DFT results

r2SCAN+rVV10 gives InSbS2 (R3m) ((0001) plane strained biaxially by +0.75%) a reciprocal of the direction-averaged inverse hole effective mass of 0.435 m_e, an energy difference ΔE with respect to the unstrained lattice of 0.669 meV atom⁻¹ and a mean in-plane stress σ∥ (positive = tensile) of 0.546 GPa.
MS2 predicts that 4H-carborundum (P63mc) (sheared by +4.5% between the [1-100] and [11-20] axes) has a reciprocal of the direction-averaged inverse hole effective mass of 0.664 m_e. In the lab, unstrained SiC (4H, P63mc) shows a hole mass of 1 m_e (density-of-states).
optB88-vdW predicts that CH3F2NOS (P-1) (remark: doubtful) has a reciprocal of the direction-averaged inverse hole effective mass of 7.033 m_e.
GGA-PBEsol gives BaSrGeS4 (P21/m) (-2.4% uniaxial strain along [100]) a reciprocal of the direction-averaged inverse hole effective mass of 0.568 m_e, an energy difference ΔE with respect to the unstrained lattice of 1.932 meV atom⁻¹ and a uniaxial stress (tension positive) of -0.849 GPa.
r²SCAN predicts that distrontium stannate (P21/c) (ε_[010] = +1.6%, uniaxial) (remark: doubtful) has a reciprocal of the direction-averaged inverse hole effective mass of 3.824 m_e.
rSCAN predicts that LaBiO3 (P-3m1) has a reciprocal of the direction-averaged inverse hole effective mass of 1.866 m_e.
HSE06+D3 predicts that C5N4 (R3c) (remark: doubtful) has a reciprocal of the direction-averaged inverse hole effective mass of 3.687 m_e.
GGA-PBEsol gives indium pyrosilicate (Fd-3m) ((001) plane strained biaxially by -1%) (remark: doubtful) a reciprocal of the direction-averaged inverse hole effective mass of 1.563 m_e.
revTPSS predicts that Rb2PbSe2O8 (R-3m) has a reciprocal of the direction-averaged inverse hole effective mass of 2.776 m_e.
r²SCAN predicts that Ba2MgAs2 (Ibam) has a reciprocal of the direction-averaged inverse hole effective mass of 0.405 m_e.
LDA predicts that RbK2Cu3P2 (R-3m) (ε_[11-20] = +2.25%, uniaxial) (remark: doubtful) has a reciprocal of the direction-averaged inverse hole effective mass of 0.853 m_e.
LDA predicts that LiTiRhGe (F-43m) (cell parameters taken from LiHfRhGe) (remark: doubtful) has a reciprocal of the direction-averaged inverse hole effective mass of 1.099 m_e.
r²SCAN gives ordered In0.8Al0.2P0.2As0.8 (Imm2) a reciprocal of the direction-averaged inverse hole effective mass of 0.341 m_e.
rVV10 predicts that C4H16B5NO11 (P1) (+0.75% biaxial strain in the (001) plane) (remark: doubtful: the cell isn't fully relaxed) has a reciprocal of the direction-averaged inverse hole effective mass of 8.182 m_e, an energy difference ΔE with respect to the unstrained lattice of 0.151 meV atom⁻¹ and a mean in-plane stress σ∥ (positive = tensile) of 0.316 GPa.
r2SCAN+rVV10 predicts that ScBiS3 (R3c) ((0001) plane strained biaxially by -1%) has a reciprocal of the direction-averaged inverse hole effective mass of 0.969 m_e.
GGA-PBEsol predicts that LiSn2Cl5 (P1) ((001) plane strained biaxially by +3%) has a reciprocal of the direction-averaged inverse hole effective mass of 1.085 m_e, an energy difference ΔE with respect to the unstrained lattice of 1.333 meV atom⁻¹ and a mean in-plane stress σ∥ (positive = tensile) of 0.367 GPa.
r²SCAN gives Pd2GeS6 (C2/m) a reciprocal of the direction-averaged inverse hole effective mass of 1.109 m_e and a median optical transition energy E_med of 2.632 eV.
GGA-PBEsol gives half-Heusler YNiSb ((001) plane strained biaxially by -1.6%) (remark: doubtful: the gap is so narrow that the bands may be inverted) a reciprocal of the direction-averaged inverse hole effective mass of 0.261 m_e.
WC gives ordered In0.5Al0.5BP2 (I-42m) a reciprocal of the direction-averaged inverse hole effective mass of 0.275 m_e.
HSE06+D3 gives neon (Im-3m) (remark: doubtful: two programs disagree under rVV10) a reciprocal of the direction-averaged inverse hole effective mass of 6.025 m_e.
WC gives AlN (Fm-3m) (-2% uniaxial strain along [110]) a reciprocal of the direction-averaged inverse hole effective mass of 0.594 m_e.
rVV10 gives C9H3Cl2NO2S (C2/c) (remark: doubtful) a reciprocal of the direction-averaged inverse hole effective mass of 5.604 m_e.
MVS predicts that Rb2Cd2PBi (P4mm) (remark: doubtful) has a reciprocal of the direction-averaged inverse hole effective mass of 0.424 m_e.
r²SCAN predicts that V4Co5Bi5 (I-4) has a reciprocal of the direction-averaged inverse hole effective mass of 1.642 m_e.
GGA-PBEsol gives magnesium metagermanate (R3) ((0001) plane strained biaxially by -3.6%) (remark: doubtful) a reciprocal of the direction-averaged inverse hole effective mass of 1.841 m_e.
rev-vdW-DF2 gives H3CdSBr3 (P1) (remark: doubtful) a reciprocal of the direction-averaged inverse hole effective mass of 0.971 m_e.
vdW-DF-cx predicts that HfSnS2Se2 (P-3m1) (remark: doubtful: the gap is so narrow that the bands may be inverted) has a reciprocal of the direction-averaged inverse hole effective mass of 0.271 m_e.
HSE06+D3 gives C4H12Br4FeP (F-43m) (under 1.5 GPa pressure) a reciprocal of the direction-averaged inverse hole effective mass of 0.940 m_e and a largest local magnetic moment (spin contribution) of 3.935 μ_B.
N12 gives Ba2Bi2O5 (P21/c) (under 3 GPa pressure) a reciprocal of the direction-averaged inverse hole effective mass of 1.547 m_e.
r2SCAN+D3(BJ) gives HgB2C8N8 (P-3m1) (remark: doubtful) a reciprocal of the direction-averaged inverse hole effective mass of 3.502 m_e.
r²SCAN gives CsAlSe2 (C2/c) (cell parameters taken from CsGaSe2) a reciprocal of the direction-averaged inverse hole effective mass of 1.564 m_e, an arithmetic mean of the Voigt and Reuss shear moduli of 7.63 GPa, an E_Hill of 19.47 GPa, a Voigt-Reuss-Hill Poisson ratio ν_VRH of 0.275 and a polycrystalline longitudinal sound velocity of 2.553 km/s.
SCAN predicts that C6H14N8NiO2 (P21/c) (at 4 GPa) (remark: doubtful) has a reciprocal of the direction-averaged inverse hole effective mass of 3.529 m_e.